| compound | symmetry | functional | remark | energy relative to the ordered Pmmn structure [meV per atom] |
|---|---|---|---|---|
| NbMoSe4 | Pmma, orthorhombic | r2SCAN meta-GGA | doubtful: it includes the strain energy of another functional's geometry | 0.561 |